First-principles data

compound  space group  system  method  remark  result
C₁₄H₄Cl₆N₄  P-1  -  rVV10  doubtful  directionally averaged hole effective mass (harmonic mean) 4.023 mₑ
AlGaSe₂Te  R3m  -  v2-sregTM  doubtful  directionally averaged hole effective mass (harmonic mean) 0.464 mₑ
Ga₇AlN₈  Cm  -  mBJ  -  directionally averaged hole effective mass (harmonic mean) 0.605 mₑ
Au₄Sc₄TeSe₇  Pm  -  DFT-PBEsol  -  directionally averaged hole effective mass (harmonic mean) 0.442 mₑ
C₁₄H₁₆Cl₂N₂O₆  P-1  -  r²SCAN+D3(BJ)  doubtful  directionally averaged hole effective mass (harmonic mean) 5.452 mₑ
BeNa₂GeO₄  I-4  -  DFT-r2SCAN  -  directionally averaged hole effective mass (harmonic mean) 2.047 mₑ; G_Hill 46.22 GPa; Hill Young's modulus EH 118.6 GPa; single-crystal elastic constant C11 194.2 GPa; single-crystal elastic constant C12 50.56 GPa
CsRbAgAs  P21/m  on the lattice of CsRbAgSb  DFT-HSE06  doubtful  directionally averaged hole effective mass (harmonic mean) 2.225 mₑ
Cd₂InSbO₆  R3  +1.5% axial strain in the [0001] direction  DFT-PBEsol  -  directionally averaged hole effective mass (harmonic mean) 2.075 mₑ; E_strain 1.017 meV atom⁻¹; uniaxial stress σ (positive in tension) 1.961 GPa
Si2C3  C2/m  +2% uniaxial strain along [100]  TASK  -  directionally averaged hole effective mass (harmonic mean) 0.391 mₑ
GeSb₄S₇  P-3m1  (0001) biaxial strain, ε = +1.5%  rev-vdW-DF2  doubtful: the gap is so narrow that the bands may be inverted  directionally averaged hole effective mass (harmonic mean) 0.330 mₑ
TaVO₅  Pmc2₁  +4.5% biaxial strain parallel to (001), zero out-of-plane strain  DFT-PBEsol  doubtful  directionally averaged hole effective mass (harmonic mean) 5.603 mₑ
MgB4  Pnma  +2.4% biaxial strain in the (100) plane, other dimensions held  SCAN+rVV10  -  directionally averaged hole effective mass (harmonic mean) 0.307 mₑ
CdCoC₄N₄Se₄  I-4  -  DFT-HSE06  -  directionally averaged hole effective mass (harmonic mean) 2.253 mₑ; largest local spin magnetic moment μ_spin 2.514 Bohr magnetons
B₅AlN₄P₂  R3  -  rSCAN  -  directionally averaged hole effective mass (harmonic mean) 0.804 mₑ
KAlO₂  Pbca  (001) biaxial strain, ε = -1.6%  DFT-r2SCAN  doubtful  directionally averaged hole effective mass (harmonic mean) 3.357 mₑ
YHfTaO₆  P-31c  -  SOGGA11  doubtful  directionally averaged hole effective mass (harmonic mean) 3.417 mₑ
MgCd₂Zn₃S₆  P3m1  (11-20) biaxial strain, ε = +1%  DFT-PBEsol  -  directionally averaged hole effective mass (harmonic mean) 0.523 mₑ; E_strain 1.349 meV atom⁻¹; average in-plane stress (tensile positive) 1.153 GPa
B₄SbAsP₂  Pm  +1.5% shear deformation between [010] and [001]  TASK  -  directionally averaged hole effective mass (harmonic mean) 0.289 mₑ
Ga₂STe₂  Imm2  (100) biaxial strain, ε = +1.5%  DFT (LDA)  -  directionally averaged hole effective mass (harmonic mean) 0.390 mₑ
C₁₆H₆S₆  C2/c  -  DFT (LDA)  -  directionally averaged hole effective mass (harmonic mean) 1.306 mₑ
C₅FeO₅  C2/c  P = 0.5 GPa  HSE06+D3  doubtful  directionally averaged hole effective mass (harmonic mean) 6.254 mₑ
MoCl₆  P-31m  P = 1 GPa  DFT (LDA)  -  directionally averaged hole effective mass (harmonic mean) 1.946 mₑ
KNbO₃  P4mm  (110) biaxial strain, ε = -1%  DFT-HSE06  doubtful  directionally averaged hole effective mass (harmonic mean) 1.400 mₑ
C₁₂H₁₀Cl₂ZnN₂O₄  P-1  ε = +3% along [100], all other strain components zero  r²SCAN+D3(BJ)  doubtful: the cell isn't fully relaxed  directionally averaged hole effective mass (harmonic mean) 1.823 mₑ; E_strain 0.966 meV atom⁻¹; uniaxial stress σ (positive in tension) 0.902 GPa
CsKLiSb  P2₁/m  -  DFT (LDA)  doubtful  directionally averaged hole effective mass (harmonic mean) 1.639 mₑ
K₂H₂Te  C2/c  -  PBEsol+D3(BJ)  -  directionally averaged hole effective mass (harmonic mean) 2.804 mₑ
Cd2TaN3  C2/m  +2.4% uniaxial strain along [100], other dimensions held  DFT-PBEsol  doubtful  directionally averaged hole effective mass (harmonic mean) 0.604 mₑ
Cs₂MgSi  Cmcm  -  PBEsol+D3(BJ)  doubtful: the gap is so narrow that the bands may be inverted  directionally averaged hole effective mass (harmonic mean) 0.741 mₑ
Cd₂HfTiO₆  R3  +1.5% axial strain in the [0001] direction  N12  doubtful  directionally averaged hole effective mass (harmonic mean) 1.802 mₑ
Mg₂Zn₄Se₅S  P1  -  DFT-r2SCAN  -  directionally averaged hole effective mass (harmonic mean) 0.386 mₑ
RbLiZnTe₂  I-4m2  -  EV93  doubtful  directionally averaged hole effective mass (harmonic mean) 0.561 mₑ
Cs₃ReO₄  Imm2  -  TASK  -  directionally averaged hole effective mass (harmonic mean) 3.721 mₑ